DFT results

We ran HSE on a Ti substitutional on Ge in quartz-type GeO2 (remark: this charge state isn't settled) and found that its shortest Ti–O separation, defect charge +4 is 1.72 Å, its distance of the Ti atom from the lattice site, charge +4 is 2.02 Å, its shortest Ti–O separation, defect charge 0 is 1.79 Å and its distance of the Ti atom from the lattice site, charge 0 is 0.06 Å.

When gaseous InCl2(NC4H8) (name: dichloro(pyrrolidino)indium) is calculated with ωB97X-D3(BJ), the q_Hirshfeld(In) is 0.65 e, the Hirshfeld charge on each Cl atom is -0.26 e and the Hirshfeld charge on the pyrrolidino ligand is -0.13 e.

We ran GGA-PBEsol on the band of the twist of SiH2 bonded to Cl and O (mixed with the bend of OH bonded to two Al; one mode per cell) at the reacting site after the step O-H* + SiH2Cl2 → O-SiH2Cl* + HCl on hydroxyl-terminated α-Al2O3(0001) (15.3 μ-OH/nm²) (cell covering 1.4 square nanometres) (remark: not checked against measurements; the product may have lower forms; rough, from few k-points) and found that its infrared intensity per cell, sum of the two in-plane polarizations is 100 km/mol.

We ran ωB97M-V//PBE0-D3(BJ) on the gas-phase reaction WBr5 + H2 → WHBr4 + HBr (remark: not checked against measurements; spin-orbit coupling is treated only roughly) and found that its enthalpy of reaction at 298 K is 67.0 kJ/mol, its ΔrG (298 K, 1 bar) is 54 kJ/mol, its ΔrG (500 K, 1 bar) is 46 kJ/mol and its ΔrG (700 K, 1 bar) is 39 kJ/mol.

When the reaction O-H* + Ru(tmm)(CO)3 → O-Ru(CO)3(tmm·H)* (Ru(tmm)(CO)3 = tricarbonyl(trimethylenemethane)ruthenium) at a full inhibitor layer of tris(dimethylamino)(methyl)silane (bound by SiMe(NMe2)3 + H* → SiC5H15N2* + C2H7N; 0.7 per nm²) on methylated amorphous SiO2 as a model for SiOCH, with 2.8 Si–CH3 nm⁻² and 1.4 OH nm⁻² (1.45 nm² periodic slab, gas held at 10 Pa) is calculated with transition-state theory on HSE06-D3(BJ)//r²SCAN+rVV10 (remark: not checked against measurements; one patch of a glass that a learned potential made; the slab may have a lower form; with estimated vibrations), the log10 of the rate constant from the adsorbed state in s⁻¹ at 250 °C is -4.9.

We ran r²SCAN+rVV10 on the reaction PH3(g) → PH2* + H* (dissociative adsorption; PH2 goes to the Si rest atom and H to the Si adatom) at an adatom and the nearest rest atom (bare Si and bare Si) on clean Si(111)-2×2 with adatoms (1.54 nm² cell) (remark: this method missed its lab check on barriers; the path was followed in a higher electronic state) and found that its transition state energy with respect to the isolated reactants is -0.38 eV and its activation energy for the back reaction is 1.64 eV.

When the aqueous cleavage of the Si-O bond of Si(OH)2(O⁻)-OSiH3 (a cluster model of SiO2 in an alkali) by water (helped by H3PO4) (3 added explicit waters, c(etchant) = 1 mol/L, along the associative path) is calculated with r²SCAN-D4/SMD//B3LYP-D4 (remark: this method missed its lab check; the change with temperature is unreliable), the base-10 logarithm of the per-bond Eyring rate in s⁻¹ at 80 °C and an etchant concentration of 1 mol L⁻¹ is 3.7 and the base-10 logarithm of the per-bond Eyring rate in s⁻¹ at 160 °C and an etchant concentration of 1 mol L⁻¹ is 5.4.

When titanium-doped Hf0.5Zr0.5O2 in the polar Pca2_1 phase, Ti on 6.25% of cation sites ((111)-oriented film at -2% epitaxial strain, biaxial, one Hf15Zr15Ti2O64 special quasirandom structure, uniform switching through the t-phase) is calculated with DFT-LDA (remark: the same calculation in r2SCAN+rVV10 missed its lab check; real films switch at far lower fields), the forward intrinsic coercive field (maximum-slope estimate from the switching path) is 12.4 MV/cm and the intrinsic switching field from the maximum slope of the energy path, backward is 10.8 MV/cm.

We ran r²SCAN with semicore states on an O atom (bonded to 3 Ga at 1.86 to 1.89 Å) in amorphous In-Ga oxide (In:Ga = 1:5) (defect-free, quenched sample 2) (remark: such values missed their lab check; a learned potential made the glass) and found that its electric quadrupole coupling constant C_Q of the O-17 nucleus is 5.01 MHz.

When an O atom (neighbours Ga at 1.92 Å (which has 5 O), In at 2.15 Å (6 O), In at 2.22 Å (6 O), In at 2.28 Å (6 O)) in amorphous indium gallium oxide with an atomic In:Ga ratio of 1:1 (melt-quench model no. 1, without defects) is calculated with LAK ΔSCF on r²SCAN geometries (remark: not checked against measurements; a learned potential made the glass), the O 1s binding energy relative to the average for oxygen in the defect-free film is 0.03 eV.

We ran HSE06 on r²SCAN geometries on an In atom (bonded to 6 O; to 5 O without the defect; 2.59 Å from the defect) at an O vacancy (charge +2; the missing O was bonded to 2 In and 2 Zn; nearest metals Zn at 2.3 Å, In at 2.4 Å, Zn at 2.5 Å, In at 2.6 Å and Zn at 3.0 Å) in amorphous In-Ga-Zn-O (In:Ga:Zn = 5:1:6) (remark: such values missed their lab check, which had only other elements; a learned potential made the glass; the sign means little, as η is near 1) and found that its QCC C_Q for In-115 is 264 MHz.

When H diffusion into the W(110) surface (1.8 hydrogen atoms nm⁻², surface to subsurface (depth ≤ 2.15 Å), most stable site in each region) is calculated with r²SCAN+rVV10 on rescaled rev-vdW-DF2 geometries, the overall activation barrier Ea (not ZPE-corrected) is 1.86 eV.

We ran r²SCAN on an In atom (bonded to 6 O; 2.87 Å from the defect) at interstitial H (charge +1; as a hydroxyl; nearest metals In at 2.5 Å, In at 2.7 Å, In at 2.8 Å, Zn at 2.8 Å and In at 2.9 Å) in amorphous In-Ga-Zn-O (In:Ga:Zn = 2:1:2) (remark: such values missed their lab check, which had only other elements; a learned potential made the glass; includes a lasting rearrangement of the glass) and found that its QCC C_Q for In-115 is 175 MHz and its quadrupolar asymmetry parameter ηQ is 0.55.

We ran rev-vdW-DF2 on BOC(CH3)(CHC(CH3)(O))/Co(0001) (remark: some starts fell apart, so it may be short-lived) and found that its q_Bader(ads) is -0.71 e, its work-function difference between the surface with and without the adsorbate, one adsorbate per 0.85 nm² is -0.82 eV and its harmonic ν_max of the adsorbate is 3021 1/cm.

We ran r²SCAN on a pair made of a missing In atom and a W substitutional on In in monoclinic indium gallium zinc oxide InGaZnO4 (P2/m) (Ga and Zn in ordered rows, defect charge 0, first In site: In–O 2.15–2.21 Å (×6), second In site: In–O 2.17–2.23 Å (×6)) and found that its average net Bader charge of 2 oxygen atoms at a distance of 1.5 Å from the defect centre is -1.10 e, its average net Bader charge of 2 oxygen atoms at a distance of 2.6 Å from the defect centre is -1.23 e, its net Bader charge of one oxygen atom located 2.8 Å from the centre of the defect is -1.26 e, its net Bader charge of one indium atom located 2.8 Å from the centre of the defect is 1.94 e, its net Bader charge of one oxygen atom located 2.9 Å from the centre of the defect is -1.26 e and its average net Bader charge of 2 oxygen atoms at a distance of 3.5 Å from the defect centre is -1.29 e.

We ran r²SCAN on a Ga atom (bonded to 4 O; 2.73 Å from the defect) at interstitial H (charge +1; as a hydroxyl; nearest metals Zn at 2.3 Å, Ga at 2.4 Å, Ga at 2.7 Å, Zn at 2.8 Å and Zn at 3.2 Å) in amorphous In-Ga-Zn-O (In:Ga:Zn = 1:1:4) (remark: not checked against measurements; a learned potential made the glass; includes a lasting rearrangement of the glass; without the cell's charged background, about 0.2 eV higher per unit of positive charge; with the core hole its sign may differ) and found that its Ga 1s XPS binding energy shift (initial-state approximation) referenced to the mean of all Ga sites in the defect-free film is 0.16 eV and its ΔEB(Ga 1s, initial state) with respect to the same site in the defect-free cell is -0.18 eV.

We ran ωB97X-D3(BJ) on gaseous Hf(OH)⁺ (singlet, cation of: hydroxohafnium) and found that its Hf–O distance is 1.809 Å.

When monoclinic (P21/c) HfO2 with Mg on 9.38% of the cation sites and compensating vacancies on 4.69% of the O sites (stress-free, one quasi-random Hf29Mg3O61 cell) is calculated with r²SCAN, the mean static relative permittivity at constant strain is 16.5, the smallest principal value of εr^S (static) is 14.5, the intermediate principal low-frequency dielectric constant at constant strain, ionic plus electronic is 17.2 and the highest principal static relative permittivity at constant strain is 17.9.

We ran HSE06 on r²SCAN geometries on an O atom (bonded to 4 In; 3.09 Å from the defect) at interstitial H (charge +1; as a hydroxyl; nearest metals Zn at 2.4 Å, Zn at 2.5 Å, In at 2.6 Å, In at 2.7 Å and In at 2.9 Å) in amorphous indium zinc oxide with an atomic In:Zn ratio of 2:1 (remark: such values missed their lab check; a learned potential made the glass) and found that its electric quadrupole coupling constant C_Q of the O-17 nucleus is -2.63 MHz.

We ran r²SCAN on GaAs (F-43m) with Sn on 3.7% of the Ga sites (8.1×10²⁰ cm⁻³) (periodic array of neutral dopants, at the undoped r2SCAN lattice, site symmetry -43m) (remark: not checked against measurements) and found that its avg. NN bond length at the Sn atom is 2.600 Å, its Sn off-center displacement is 0.00 Å and its average bond length of the replaced host atom before doping is 2.454 Å.

We ran r²SCAN on Ge solute atom at an Pt lattice site, coherent TB on (111), in cubic Pt (Fm-3m) (remark: not checked against measurements) and found that its segregation energy at the site closest to the fault plane (negative = bound) is -0.021 eV.

We ran a collision-limit estimate on PBE0-D3(BJ) on the gas-phase reaction BMe2(SiCl3) → BMe2 + SiCl3 (remark: not checked against measurements) and found that its upper limit of log10 k∞ (k∞ in s⁻¹) at 200 °C is -20.8, its upper limit of log10 k∞ (k∞ in s⁻¹) at 300 °C is -13.9 and its upper limit of log10 k∞ (k∞ in s⁻¹) at 400 °C is -9.0.

When a Mg substitutional on Al in wurtzite AlN (P6_3mc) (charge 0, spin 1/2, about C3v symmetry, nucleus: Mg with 4 N at 1.99 to 2.25 Å, part of the defect, 2.25 Å from the atom with the most spin) is calculated with DD-PBE0 on HSE06 geometries, the ²⁵Mg nuclear quadrupole coupling constant is 22.7 MHz and the site spin magnetisation (Voronoi-cell integration) is 0.022 electrons.

When dissociative electron attachment to gas-phase PtCl yielding Cl⁻ and Pt is calculated with B2GP-PLYP-D3(BJ)//ωB97X-D3(BJ) (remark: not checked against measurements; a ground state's spin is unsure), the reaction threshold energy from thermochemistry at 0 K is -0.26 eV.

When a C atom (bonded to H, 2 C and Mg, and to Ti of the surface) of intact adsorbed MgCp2 on clean C54-TiSi2(001) slab (0.64 nm⁻² coverage) is calculated with r²SCAN+rVV10 (remark: the thin slab distorts; the surface is metastable, as it has a lower form; partly dissociated, with a bond stretched by over 18%), the internuclear distance of the carbon-hydrogen bond is 1.10 Å, the C-C bond distance is 1.43 Å, the internuclear distance of the carbon-magnesium bond is 2.52 Å, the C–Ti(surf) bond length is 2.49 Å and the vertical distance above the highest heavy atom of the adsorbate-free surface is 2.5 Å.

We ran HSE06 on r²SCAN+rVV10 geometries on the antipolar Pbca phase of HfO2 with Mg substituted on 3.12% of the cation sites and 1.56% of the O sites vacant for charge compensation (epitaxial constraint: polar phase (111), biaxial strain -1%, orientation of lowest energy for this phase, 1 SQS, Hf31MgO63) (remark: not checked against measurements) and found that its energy above the polar Pca2_1 film is -14.8 meV per formula unit.

When Cl at the coincidence interface of Rh(111) with two sheets of graphene (solute coverage of one atom per 0.81 nm², surface unit cells matched 13:16, relative rotation 13.9°, -1.6% and -1.6% strain on graphene) is calculated with rev-vdW-DF2 (remark: the same calculation in r2SCAN missed its lab check; an idealized interface, with no sites tried inside the graphene), the change in work of separation per solute atom (Rice-Wang model, solute left on the graphene surface, negative for embrittlement) is 0.59 eV.

We ran PBE0-D3(BJ)//ωB97X-D3(BJ) on the gas-phase EI fragmentation HO2 + e⁻ → [O2]⁺ + H + 2e⁻ (parent molecule: hydroperoxyl radical) (remark: not checked against measurements) and found that its reaction threshold energy from thermochemistry at 0 K is 14.31 eV.

When O on As's site in zinc-blende GaAs (F-43m) (charge -1, O relaxed off the site) is calculated with PBEsol (partly with r²SCAN force constants) + T-matrix (remark: not checked against measurements; the defect's scattering is probably a little low; a weak resonance can come from the cell's size; from a small supercell, whose images affect the defect strongly; rough, as an atom is too loosely held to be harmonic), the phonon-scattering resonance frequency f_res is 0.59 THz.

We ran optB88-vdW//r²SCAN+rVV10 on the reaction N-H* + SiMe3(NMe2) → N-SiMe3* + HNMe2 (SiMe3(NMe2) = (dimethylamino)trimethylsilane) on β-Si3N4(0001) surface terminated with 6.0 Si-H and 6.0 NH groups per nm² (cell footprint 1.50 nm²) (remark: not checked against measurements) and found that its ΔE, separated reactants → adsorbed products is -0.17 eV, its net reaction energy with reactants and products at infinite separation is 0.25 eV and its ΔE_des (gaseous product) is 0.42 eV.

We ran r²SCAN-D4/SMD//B3LYP-D4 on the Ge-Si oxidation reaction of GeH(SiH3)2-SiH3 (a molecular model of SiGe) with aqueous peroxyacetic acid (one-step oxidation pathway at c_etchant = 1 M, model with 3 additional explicit H₂O) (remark: this method missed its lab check; ωB97M-V's barriers for Ge and SiGe are far above those from measured etch rates) and found that its Δ‡G at 25 °C (greatest increase from the reactants or any preceding local minimum) is 72.5 kJ/mol and its base-10 logarithm of the per-bond Eyring rate in s⁻¹ at 25 °C and an etchant concentration of 1 mol L⁻¹ is 0.1.

We ran rev-vdW-DF2//r²SCAN+rVV10 on the reaction Si2H6(g) → Si2H5* + H* (dissociative adsorption; Si2H5 goes to the Sn atom and H to the Ge atom) at neighbouring atoms of two dimers in one row (bare Ge and bare Sn) on clean Ge(001)-2x1 (cell cross-section 2.56 nm² parallel to the surface) (remark: r2SCAN+rVV10 missed its lab check on barriers) and found that its energy barrier measured from the adsorbed state is 0.73 eV, its transition state energy with respect to the isolated reactants is 0.30 eV, its activation energy for the back reaction is 1.06 eV and its overall kinetic barrier (largest cumulative energy climb between any state and a later one) is 0.73 eV.